Calculated properties

| Compound | Space group | Functional | Phononic thermal conductivity κ_ph parallel to the crystallographic a axis at room temperature from the BTE at the r2SCAN level [W m-1 K-1] | κ_L along b at room temperature (r2SCAN, phonon BTE) [W m-1 K-1] | c-axis phonon thermal conductivity κ_ph at room temperature (Boltzmann transport equation, r²SCAN meta-GGA) [W m-1 K-1] | Λ at κ_cum/κ_L = 0.5 (r2SCAN phonon BTE, 300 K) [nm] | Lattice contribution to the thermal conductivity at room temperature (directional average, single isotope per element, r2SCAN + BTE) [W m-1 K-1] | Four-phonon scattering fraction for heat-carrying modes at room temperature from the Boltzmann transport equation with r2SCAN [%] |
|---|---|---|---|---|---|---|---|---|
| SrCa5O6 | C2/m | r2SCAN meta-GGA | 9.19 | 8.27 | 9.47 | 47.7 | 9.01 | 6.9 |